Computed values

Formula, Symmetry, Theory, States at the Fermi level [per eV per atom]
AgSr₃, "P4/mmm, tetragonal", DFT (r2SCAN), 0.55
CrMnFeGe, I-4m2, DFT (r2SCAN), 0.58
Ca₇Sr₅, "Pmm2, orthorhombic", DFT (r2SCAN), 0.39
Ni₄VTi₅, "Pmma, orthorhombic", DFT (r2SCAN), 0.89
In₂Rh₄NiFe, "P4/mmm, tetragonal", DFT (r2SCAN), 0.25
Mn₄CrTi₅, "P4/mmm, tetragonal", DFT (r2SCAN), 0.71
AlGaSr₆, "I4/mmm, tetragonal", DFT (r2SCAN), 0.38
V4MnIr5, P4/mmm, DFT (r2SCAN), 0.75
MnN, "P6₃/mmc, hexagonal", DFT (r2SCAN), 0.26
Co₁₁Tm₃B₄, "P6/mmm, hexagonal", DFT (r2SCAN), 0.45
Ca₃Ge, "Cmcm, orthorhombic", DFT (r2SCAN), 0.21
In₂CuSr₈, "C2/m, monoclinic", DFT (r2SCAN), 0.57